* interstitially incorporated Cu in amorphous La2Si2O7, q = +2, midgap Fermi level, mean over the most stable site in each supercell: PBEsol on r²SCAN geometries (remark: not checked against measurements; a learned potential made the glass) formation energy with μ_Cu = E(bulk Cu) 1.66 eV, solution energy relative to a free copper atom -2.41 eV
* monoclinic ZrO2 (P21/c), F on O's site next to Ge on Zr's site, charge +1, on the O site with 3 Zr at 2.05 to 2.16 Å, atom: F with 2 Zr at 2.20 to 2.27 Å, 1 Ge at 2.39 Å and 5 O at 2.60 to 2.80 Å, part of the defect: PBEsol ΔSCF on r²SCAN geometries (remark: such values missed their lab check, which had only other elements) ΔEB(F 1s) relative to F_O (q = +1) -0.89 eV
* Ti in place of one Si atom 4.9 Å below the Ni/Si-terminated NiSi(111) surface, axes b < a < c: rev-vdW-DF2 (remark: this method missed its lab check on pure metals) substitutional energy of Ti at the Si site (μ_Ti and μ_Si from the pure solids) 0.54 eV
* amorphous-phase InGaZnO4, Zn atom (bonded to 4 O; 3.05 Å from the defect) at interstitial H (charge +1; as a hydroxyl; nearest metals Ga at 2.4 Å, In at 2.6 Å, Ga at 2.8 Å, Ga at 2.9 Å and Zn at 3.0 Å): r2SCAN meta-GGA (remark: such values missed their lab check; a learned potential made the glass; includes a lasting rearrangement of the glass) C_Q(⁶⁷Zn) 20.1 MHz, quadrupole asymmetry parameter η 0.55
* the gas-phase reaction PH2(tBu) + NH3 → PH2(NH2) + isobutane: ωB97M(2)//PBE0-D3(BJ) (remark: not checked against measurements) reaction enthalpy change, ΔH_rxn (298 K) 3.2 kJ/mol
* cubic In2O3, S substituting for O, charge +1, spin 1/2, about C1 symmetry, nucleus: In with 6 O at 2.12 to 2.25 Å, 3.57 Å from the atom with the most spin: HSE06 hybrid DFT (remark: this charge is never the stable one) quadrupolar coupling constant CQ of ¹¹⁵In 138 MHz, η 0.71, atomic spin population (Voronoi partitioning) -0.004 electrons, site-projected net spin of s character (PAW sphere) -0.002 electrons, p-projected spin magnetization within the atom's PAW sphere -0.003 electrons
* rutile TiO2 with 1 Pb for Ti and 2 interstitial H in 8 formula units, lowest arrangement found, stress-free, space group Cm, the ideal rutile cell's axes a ≤ b: r²SCAN+rVV10 (remark: not checked against measurements; undoped rutile TiO2 comes out much too soft; includes local shifts around the defects) mean Ti polar displacement ⟨ua⟩ 0.004 Å, polar displacement parallel to b averaged over titanium sites 0.015 Å, average polar shift of Ti in the c direction 0.000 Å, ionic polarisation using formal charges 2.6 μC/cm2
* gas-phase reaction TiCpCl3 → TiCl3 + Cp: a collision-limit estimate on PBE0-D3(BJ) (remark: not checked against measurements) upper-limit estimate of log10(k∞ / s⁻¹) at T = 200 °C -12.1, upper-limit estimate of log10(k∞ / s⁻¹) at T = 300 °C -6.4, upper-limit estimate of log10(k∞ / s⁻¹) at T = 400 °C -2.4
* reaction of Rh(acac)2* with O* to form Rh(CH3C(O)CHC(CH2)O)(acac)* and OH* on the Rh(111) surface, acac: acetylacetonate: optB88-vdW//rev-vdW-DF2 (remark: the same calculation in rev-vdW-DF2 missed its lab check) ΔE‡ from the separately adsorbed reactants 0.98 eV
* Ti on S's site in free-standing monolayer 2H-WS2: rev-vdW-DF2 (remark: such values missed their lab check) charge-state transition level (0/+) referenced to the VBM 0.12 eV, donor ionization energy (0/+) 1.74 eV, ε(+1/0) − E_vac -5.81 eV, acceptor ionization energy (−/0) 2.03 eV, charge-state transition level (−/0) under the CBM -0.17 eV, ε(0/-1) − E_vac -3.89 eV
* thallium copper sulfide TlCu4S3 (P4/mmm, No. 123), cell and coordinates from the r²SCAN meta-GGA: PBEsol + Boltzmann transport with a constant mean free path (remark: the same calculation in r2SCAN missed its lab check; so anisotropic that a polycrystal's value can lie far from the mean) low-field ordinary Hall constant at 295 K for a field applied along the a direction (positive if hole-like) 6.05 ×10⁻¹⁰ m³/C, low-field ordinary RH (295 K, H ∥ c) 7.55 ×10⁻¹⁰ m³/C, direction-averaged ordinary low-field Hall coefficient RH at 295 K (negative for electrons) 6.55 ×10⁻¹⁰ m³/C
* clean Al0.25Ga0.75N(10-10) surface, reaction Ga(CH3)3(g) → Ga(CH3)2* + CH3* (dissociative adsorption; Ga(CH3)2 goes to the N atom and CH3 to the Ga atom) at two bonded surface atoms (bare Ga and bare N), A = 1.29 nm² per surface cell: ωB97M-V//r²SCAN+rVV10 (remark: not checked against measurements; one random arrangement of the alloy) E_ads before reaction (negative = bound) -1.84 eV, product energy referenced to the separated reactants -2.69 eV
* bilayer of MoSSe (Se-Mo-S from the bottom) on WSe2 sliding from AbA BcB to AbA CaC stacking, sites labeled bottom to top, uppercase for anions and lowercase for cations, strained to the same lattice parameter: r²SCAN+rVV10 (remark: not checked against measurements) interlayer binding energy (in AbA BcB stacking) 21.22 meV/Å², sliding barrier (out of AbA BcB stacking) 14.13 meV per unit cell, sliding barrier per area (out of AbA BcB stacking) 1.527 meV/Å², activation energy for sliding away from AbA CaC stacking 13.48 meV per unit cell, peak interlayer shear stress (out of AbA BcB stacking) 405 MPa
* bare tungsten(110), tetrakis(dimethylamido)hafnium adsorbed on a full inhibitor layer of trimethylamine (bound by NMe3 → C3H8N* + ½ H2; 3.4 per nm²), A = 1.48 nm² per cell: r²SCAN+rVV10 shortest Hf–H distance between the molecule and an inhibitor (Hf in the molecule, H in the inhibitor) 3.16 Å, h(Hf) of the precursor above the uppermost heavy atom of the unperturbed layer 3.6 Å, Q_Bader(adsorbate) -0.01 e
* surface reaction SiH3F* → SiH3* + F* on the Si-terminated IrSi(011) surface (axes b < a < c): harmonic transition-state theory on RPBE//rev-vdW-DF2 (remark: it probably has a faster way to split; the reactant is unbound in this method, so this means little) lg(k_fwd/s⁻¹) at 200 °C 5.7, lg(k_fwd/s⁻¹) at 300 °C 6.8, lg(k_fwd/s⁻¹) at 400 °C 7.5
* aqueous species Ba(H2O)9²⁺, capped square antiprismatic, singlet: ωB97M-V/SMD//B3LYP-D4 with no outer waters IAO net charge q(Ba) 1.83 e, average intrinsic atomic orbital (IAO) charge per coordinated water molecule 0.02 e, IAO charge on the most positive H 0.423 e
* 4H-CSi (P63mc, No. 186), W interstitial, 4H polytype, charge +3, spin 1/2, about Cs symmetry, nucleus: Si with 4 C at 1.77 to 2.04 Å and 1 W at 2.33 Å, 2.33 Å from the atom with the most spin, mean of 2 alike: HSE06 hybrid DFT (remark: the isotropic part lacks core polarization) eigenvalue of A(²⁹Si) closest to zero 14.4 MHz, ²⁹Si principal hyperfine coupling constant (intermediate in magnitude) 19.3 MHz, silicon-29 hyperfine interaction along the principal axis of strongest coupling 20.0 MHz
* Cu2O(100) with 5.6 bridging OH/nm² (model of native copper oxide), HfCl4 adsorbed on a full inhibitor layer of aniline (bound by aniline + OH* → C6H6N* + H2O; 4.2 per nm²), A = 1.43 nm² per cell: transition-state theory on HSE06-D3(BJ)//r²SCAN+rVV10 (remark: not checked against measurements; the adsorbed precursor has a lower state, perhaps behind a barrier; with estimated vibrations) Arrhenius parameter Ea of molecular desorption at 250 °C 0.44 eV, log10 of the first-order rate constant for molecular desorption in s⁻¹ at 150 °C 11.2, log10 of the first-order rate constant for molecular desorption in s⁻¹ at 250 °C 12.3, log10 of the first-order rate constant for molecular desorption in s⁻¹ at 350 °C 12.9
* noncentrosymmetric orthorhombic Pca2₁ polymorph of HfO2, stress-free, single domain, axis 1 the long one and 3 along the polarization as counted from fluorite: r2SCAN meta-GGA (remark: not checked against measurements) piezo coefficient d33 -1.6 pm/V, piezo coefficient d31 -3.5 pm/V, piezo coefficient d32 -1.7 pm/V, piezo coefficient d15 -3.1 pm/V, piezo coefficient d24 6.5 pm/V, effective piezoelectric coefficient d33,f of a clamped film along c -3.10 pm/V
* the aqueous cleavage of the Si-O bond of Si(CH3)(OH)2-OSi(OH)3 (a cluster model of a low-k organosilicate) by HF2⁻, 3 further explicit waters, etchant at 1 mol/L, an alternative to the lowest path found, associative path: ωB97M-V/SMD//B3LYP-D4 (remark: this method missed its lab check) effective activation Gibbs energy at 25 °C (maximum rise above the lowest preceding minimum, reactants included) 53.6 kJ/mol
* Ge(111) with a monolayer of H (one on each outermost Ge atom), etch step (*Ge)3GeH + HF(g) + H2O(g) → (*Ge)3GeF + H2(g) + H2O(g) (HF replacing H, with H2O as the proton's relay), simulation cell of 1.25 nm²: RPBE//r²SCAN+rVV10 (remark: not checked against measurements) simultaneous adsorption energy of both reactant molecules (below zero when bound) -0.17 eV, net energy change from isolated reactants to isolated products -0.33 eV, final-state energy relative to the separated reactants (products still adsorbed) -0.40 eV, energy required to desorb both gaseous products 0.07 eV
* pair of neutral Cu and Ge atoms in vacuum, pair energy minus the sum of the isolated-atom energies, lowest state found: scalar-relativistic CCSD(T) (remark: not checked against measurements) interaction energy at a separation of 0.9 Å 166.4 eV, interaction energy at a separation of 1 Å 97.10 eV, interaction energy at a separation of 1.1 Å 57.77 eV, interaction energy at a separation of 1.2 Å 34.91 eV, interaction energy at a separation of 1.3 Å 21.14 eV, interaction energy at a separation of 1.4 Å 12.61 eV
* Cu in place of one Si atom 4.4 Å below the Si-terminated tetragonal WSi2(112) surface: RPBE on rescaled rev-vdW-DF2 geometries (remark: the same calculation in rev-vdW-DF2 missed its lab check on pure metals) substitutional energy of Cu at the Si site (μ_Cu and μ_Si from the pure solids) 1.55 eV
* MgO(111) pre-hydroxylated to 13.1 bridging OH per nm², with 2.2 HF per nm² subsequently adsorbed, surface area of 0.92 nm² per cell: r²SCAN+rVV10 (remark: a rebuilt layer, which a real surface needn't reach; from a provisional projection) initial-state average ICOHP of the back bonds to O left unbroken, for surface Mg that gains 1 added F neighbours -1.42 eV, ICOHP_avg,after of retained Mg–O back bonds for surface Mg coordinated by 1 added F -1.44 eV